First-principles data

HSE06 run on TaW2Mo [Immm], P = 4 GPa finished: minimum optical phonon frequency ω_min at the Γ point (imaginary modes negative) = 161.3 cm⁻¹
HSE06 run on BaCuPF [P4/nmm], cell parameters taken from BaMnPF (remark: without LO-TO splitting) finished: highest phonon wavenumber at q = 0 (without LO–TO splitting) = 252 cm⁻¹